DFT results

crystal, system, theory, remark, transition level above valence band of Si0.75Ge0.25 (0/-1) [eV], transition level below conduction band of Si0.75Ge0.25 (0/-1) [eV], transition level above valence band of amorphous SiO2 (0/-1) [eV], transition level below conduction band of amorphous SiO2 (0/-1) [eV]
Si_3≡Si• defect near the interface of SiO2 on Si-strained Si0.75Ge0.25(001), "located in Si0.75Ge0.25, interface 2 at a distance of 0.8 Å", DFT-HSE06, one site in one model; this method failed its lab check on Si and SiC, 0.68, 0.23, 5.07, 2.40